Computed values

Compound	Symmetry	Functional	Formation energy per atom [eV/atom]
triclinic AlIr7O48Sr24	P1, triclinic	r²SCAN	-2.3
monoclinic CaO16Se16Zn31	C2, monoclinic	r2SCANh	-1.2